Simulation summary

HSE06 gives LiIrNiGa (Imm2) a volume of 12.1 Å³/atom.
PBEsol gives Al2Si2O7 (C2/m) a mean electron effective mass of 0.41 m_e.
HSE06 predicts that SiSn (P-6m2) (at 0.5 GPa) has a lattice constant a of 4.216 Å, a lattice constant c of 6.961 Å, a density of 4.551 g/cm³, a mean distance to the nearest neighbour of 2.477 Å, a shortest distance from Si to its first shell of neighbours of 2.363 Å and a longest distance from Si to its first shell of neighbours of 2.590 Å.
PBEsol predicts that TiW3B4 (Pmm2) has a bulk modulus of 327 GPa.
r²SCAN+D3(BJ) predicts that Hf2SnSSe5 (Cm) (+3% strain along the [010] axis, no transverse cell relaxation) has a calculated smallest direct gap of 0.689 eV.
PBEsol predicts that TiRh5 (Cmmm) (5 GPa) has a lowest optical phonon at the zone centre (negative if imaginary) of 149.9 cm⁻¹.
LDA predicts that Hf5Ag (P4/mmm) (remark: without LO-TO splitting) has a highest zone-center phonon frequency of 159 cm-1.
PET-MAD-S 1.6 (machine-learned potential) gives Pb6S5Se (C2/m) (remark: without LO-TO splitting) a highest zone-center phonon frequency of 223 cm-1.
r²SCAN+D3(BJ) gives Ba2PdO4 (Cmmm) (remark: without LO-TO splitting) a highest zone-center phonon frequency of 494 cm-1.
HSE12s gives KSr2AsO (P4/mmm) a calculated smallest direct gap of 1.272 eV and a hole mass (harmonic mean over directions) of 0.353 m_e.
PBEsol predicts that CaPdZnGe (R3m) has an elastic Debye temperature of 260.7 K.
PBEsol gives MgSbAs (I212121) a hole mass (harmonic mean over directions) of 0.258 m_e, a shear modulus (Hill average) of 14.50 GPa, a Young's modulus (Hill average) of 37.89 GPa, a highest zone-centre vibration of the computed cell of 280.4 cm⁻¹, an energy of mixing from MgAs2 and MgSb2 in the I4122 structure of -1.608 meV/atom and a Poisson's ratio (Hill average) of 0.307.